* Ho-Zn compound Ho2Zn17 (space group R-3m), Zn 2p, reference: zinc, in space group 194: r2SCAN meta-GGA XPS binding energy referenced to EF 1021.80 eV, binding energy shift ΔEB 0.00 eV, core-level shift excluding final-state screening 0.04 eV, core-level shift due to final-state effects -0.04 eV
* Nb2AlC MAX phase (space group P63/mmc), Nb 3d core level, reference: niobium, in space group 229: r2SCAN meta-GGA XPS binding energy referenced to EF 203.37 eV, binding energy shift ΔEB 1.07 eV, core-level shift excluding final-state screening 1.00 eV, core-level shift due to final-state effects 0.08 eV
* CoRu7 (space group P-6m2), Ru 3d core level, reference: ruthenium, in space group 194: r2SCAN meta-GGA XPS binding energy referenced to EF 279.99 eV, binding energy shift ΔEB -0.01 eV, core-level shift excluding final-state screening 0.01 eV, core-level shift due to final-state effects -0.02 eV
* Mn2Co21B6 (space group Fm-3m), B 1s core level, reference: ZrB2, in space group 191: r2SCAN meta-GGA XPS binding energy referenced to EF 187.30 eV, binding energy shift ΔEB -0.60 eV, core-level shift excluding final-state screening -0.25 eV, core-level shift due to final-state effects -0.35 eV
* orthorhombic Ni3Sn2, Sn 3d, reference: white tin, in space group 141: r2SCAN meta-GGA XPS binding energy referenced to EF 484.92 eV, binding energy shift ΔEB 0.02 eV, core-level shift excluding final-state screening -0.18 eV, core-level shift due to final-state effects 0.20 eV
* Y2B5 (space group P21/c), Y 3d core level, reference: yttrium, in space group 194: r2SCAN meta-GGA XPS binding energy referenced to EF 155.61 eV, binding energy shift ΔEB -0.19 eV, core-level shift excluding final-state screening -0.65 eV, core-level shift due to final-state effects 0.45 eV
* Sc-Fe-Al compound ScFe4Al8 (space group I4/mmm), Al 2p, reference: aluminium, in space group 225: r2SCAN meta-GGA XPS binding energy referenced to EF 72.10 eV, binding energy shift ΔEB -0.60 eV, core-level shift excluding final-state screening -0.85 eV, core-level shift due to final-state effects 0.26 eV
* hafnium telluride (Hf5Te4) (space group I4/m), Te 3d, reference: NiTe2, in space group 164: r2SCAN meta-GGA XPS binding energy referenced to EF 573.27 eV, binding energy shift ΔEB 0.65 eV, core-level shift excluding final-state screening 0.04 eV, core-level shift due to final-state effects 0.61 eV